{"formula": "NiAs-type PtSn", "sg": "P63/mmc", "case": "+1.2% shear strain between [11-20] and [1-100]", "xc": "DFT (r2SCAN)", "mean nearest-neighbour distance [angstrom]": 2.748, "shortest Sn–neighbor distance in the first coordination shell [angstrom]": 2.755, "maximum first-shell Sn–neighbour separation r_max [angstrom]": 2.757}
{"formula": "AgCuAl2S4", "sg": "I-42m", "case": "+1.5% biaxial strain in the (001) plane, other dimensions held", "xc": "hybrid DFT (HSE06)", "mean nearest-neighbour distance [angstrom]": 2.335, "shortest Al–neighbor distance in the first coordination shell [angstrom]": 2.295, "maximum first-shell Al–neighbour separation r_max [angstrom]": 2.295}
{"formula": "SrPb2SnTe4", "sg": "P4/mmm", "case": "+0.75% shear, axes [110] and [001]", "xc": "DFT (r2SCAN)", "mean nearest-neighbour distance [angstrom]": 3.238, "shortest Sn–neighbor distance in the first coordination shell [angstrom]": 3.205, "maximum first-shell Sn–neighbour separation r_max [angstrom]": 3.268}
{"formula": "Mo2Co3Ag2", "sg": "R3m", "case": "on the lattice of Ti2Co3Ag2", "xc": "DFT (r2SCAN)", "mean nearest-neighbour distance [angstrom]": 2.641, "average nearest-neighbor distance at the 12-coordinate Mo site [angstrom]": 2.733}
{"formula": "TaRhGa", "sg": "Pnma", "case": "at the lattice parameters of ScRhGa", "xc": "DFT (PBEsol)", "mean nearest-neighbour distance [angstrom]": 2.555, "average nearest-neighbor distance at the 16-coordinate Ta site [angstrom]": 3.110}
{"formula": "ordered Cd0.8Zn0.2S", "sg": "R3m", "case": "+2.4% biaxial strain parallel to (0001), zero out-of-plane strain", "xc": "DFT (r2SCAN)", "mean nearest-neighbour distance [angstrom]": 2.517, "shortest Cd–neighbor distance in the first coordination shell [angstrom]": 2.565, "maximum first-shell Cd–neighbour separation r_max [angstrom]": 2.577}
{"formula": "Ge4SnS3Te2", "sg": "R3m", "case": "on the lattice of Cd4SnS3Te2", "xc": "r²SCAN+rVV10", "mean nearest-neighbour distance [angstrom]": 2.715, "average nearest-neighbor distance at the 6-coordinate Ge site [angstrom]": 2.862}
{"formula": "Nb5Cu3", "sg": "P4/mmm", "case": "at the lattice parameters of Zr5Cu3", "xc": "DFT (r2SCAN)", "mean nearest-neighbour distance [angstrom]": 2.852, "first-shell ⟨d⟩ at the Nb site [angstrom]": 3.056}
{"formula": "CaGa4O7", "sg": "C2/c", "case": "+4.5% shear, axes [100] and [010]", "xc": "DFT (r2SCAN)", "mean nearest-neighbour distance [angstrom]": 1.872, "shortest O–neighbor distance in the first coordination shell [angstrom]": 1.806, "maximum first-shell O–neighbour separation r_max [angstrom]": 1.894}
{"formula": "ordered W0.6Mo0.4Ru", "sg": "P4/mmm", "case": "at the lattice parameters of Nb3Mo2Ru5", "xc": "DFT (r2SCAN)", "mean nearest-neighbour distance [angstrom]": 2.726, "average nearest-neighbor distance at the 12-coordinate W site [angstrom]": 2.799}
{"formula": "CaLaIr4As4", "sg": "P4/mmm", "case": "+4.5% biaxial strain in the (001) plane, other dimensions held", "xc": "DFT (r2SCAN)", "mean nearest-neighbour distance [angstrom]": 2.684, "shortest Ca–neighbor distance in the first coordination shell [angstrom]": 3.393, "maximum first-shell Ca–neighbour separation r_max [angstrom]": 3.629}
{"formula": "Sb2Te3", "sg": "P-3m1", "case": "+3% uniaxial strain along [1-100], other dimensions held", "xc": "HSE06+D3", "mean nearest-neighbour distance [angstrom]": 3.019, "shortest Te–neighbor distance in the first coordination shell [angstrom]": 2.983, "maximum first-shell Te–neighbour separation r_max [angstrom]": 3.163}
{"formula": "Ti5Cu3Ru2", "sg": "P3m1", "case": "at the lattice parameters of Ti5Cu3Al2", "xc": "DFT (r2SCAN)", "mean nearest-neighbour distance [angstrom]": 2.649, "average nearest-neighbor distance at the 12-coordinate Ru site [angstrom]": 2.729}
{"formula": "Ni2In3Bi", "sg": "Fmm2", "case": "on the lattice of Ag2In3Bi", "xc": "DFT (PBEsol)", "mean nearest-neighbour distance [angstrom]": 2.872, "average nearest-neighbor distance at the 10-coordinate Ni site [angstrom]": 2.903}
{"formula": "Ga4AlAsP4", "sg": "Imm2", "case": "+4.5% shear, axes [100] and [010]", "xc": "hybrid DFT (HSE06)", "mean nearest-neighbour distance [angstrom]": 2.376, "shortest Ga–neighbor distance in the first coordination shell [angstrom]": 2.371, "maximum first-shell Ga–neighbour separation r_max [angstrom]": 2.428}
{"formula": "VAu2", "sg": "Cmcm", "case": "-1.5% biaxial strain parallel to (001), zero out-of-plane strain", "xc": "DFT (PBEsol)", "remark": "doubtful: the cell's symmetry or starting geometry may have kept it from a lower structure", "mean nearest-neighbour distance [angstrom]": 2.713, "shortest V–neighbor distance in the first coordination shell [angstrom]": 2.713, "maximum first-shell V–neighbour separation r_max [angstrom]": 2.789}
{"formula": "UAu2Sn", "sg": "R-3m", "case": "ε = +2.25% along [1-100], all other strain components zero", "xc": "DFT (PBEsol)", "mean nearest-neighbour distance [angstrom]": 2.991, "shortest Au–neighbor distance in the first coordination shell [angstrom]": 2.981, "maximum first-shell Au–neighbour separation r_max [angstrom]": 3.085}
{"formula": "Pb2MgSnTe4", "sg": "R3m", "case": "at the lattice parameters of Pb2CdSnTe4", "xc": "DFT (PBEsol)", "mean nearest-neighbour distance [angstrom]": 3.112, "average nearest-neighbor distance at the 6-coordinate Mg site [angstrom]": 3.016}
{"formula": "MoNi9As2", "sg": "P4/mmm", "case": "at the lattice parameters of MoNi9Sb2", "xc": "DFT (r2SCAN)", "mean nearest-neighbour distance [angstrom]": 2.565, "average nearest-neighbor distance at the 12-coordinate As site [angstrom]": 2.603}
{"formula": "CrFe2Te4", "sg": "Cm", "case": "at the lattice parameters of CrV2Te4", "xc": "DFT (PBEsol)", "mean nearest-neighbour distance [angstrom]": 2.600, "average nearest-neighbor distance at the 9-coordinate Fe site [angstrom]": 2.847}
{"formula": "La5Sc3Sb8", "sg": "R-3m", "case": "at the lattice parameters of La5Y3Sb8", "xc": "DFT (r2SCAN)", "mean nearest-neighbour distance [angstrom]": 3.162, "average nearest-neighbor distance at the 6-coordinate Sc site [angstrom]": 3.105}
{"formula": "Cd5ZnS2Te4", "sg": "Cm", "case": "+3% biaxial strain parallel to (001), zero out-of-plane strain", "xc": "hybrid DFT (HSE06)", "mean nearest-neighbour distance [angstrom]": 2.668, "shortest Zn–neighbor distance in the first coordination shell [angstrom]": 2.403, "maximum first-shell Zn–neighbour separation r_max [angstrom]": 2.403}
{"formula": "MnRh2Cd4", "sg": "P4/mmm", "xc": "DFT (r2SCAN)", "mean nearest-neighbour distance [angstrom]": 2.736, "length of lattice vector a [angstrom]": 4.440, "lattice constant c [angstrom]": 6.589, "average nearest-neighbor distance at the 12-coordinate Cd site [angstrom]": 2.990}
{"formula": "PtPd6Cu", "sg": "P4/mmm", "case": "at the lattice parameters of PtPd6Au", "xc": "DFT (r2SCAN)", "mean nearest-neighbour distance [angstrom]": 2.762, "average nearest-neighbor distance at the 12-coordinate Cu site [angstrom]": 2.765}